| compound | space group | theory | average volume per atom [Å³/atom] |
|---|---|---|---|
| At₆GaIn | C2, no. 5 | PET-MAD-S 1.6+D3(BJ) (machine-learned potential) | 39 |
| Nb-Os-Sn compound Nb₂Os₃Sn₂ | R3m, no. 160 | DFT-HSE06 | 18 |